Computed values

DFT (PBEsol) predicts that Hg2CuTi-type CoGeTi2 has a formation energy of -0.31 eV/atom.
DFT (PBEsol) gives rhombohedral ScSe2Zn (space group R-3m) a formation energy of -1.03 eV/atom.
DFT (PBEsol) gives tetragonal Cd2S4SeZn3 (space group I-4m2) a formation energy of -0.71 eV/atom.
hybrid DFT (HSE06) gives hexagonal InYZr (space group P63/mmc) a formation energy of -0.28 eV/atom.
DFT (PBEsol) predicts that tetragonal AsBi2In4Sb (space group I-4) has a formation energy of -0.03 eV/atom.
PET-OMAD-S (machine-learned potential) gives In4NP3 (space group R3m) a formation energy of -0.03 eV/atom.
LAK gives tetragonal Ga2KNaSi2 (space group P4mm) (remark: doubtful: it includes the strain energy of another functional's geometry) a formation energy of -0.03 eV/atom.
hybrid DFT (HSE06) predicts that Cd4SSe3 (space group Pm) has a formation energy of -0.75 eV/atom.
RPA@r2SCAN gives triclinic AuHS (space group P-1) a formation energy of -0.01 eV/atom.
hybrid DFT (HSE06) gives TiIrGe (space group P-6m2) (remark: doubtful: it includes the strain energy of another functional's geometry) a formation energy of -0.82 eV/atom.
vdW-DF predicts that Hf2ZrSnSe4S4 (space group C2/m) (remark: doubtful: it includes the strain energy of another functional's geometry) has a formation energy of -1.25 eV/atom.
hybrid DFT (HSE06) gives rhombohedral AuCa2Pt3 (space group R-3m) a formation energy of -0.90 eV/atom.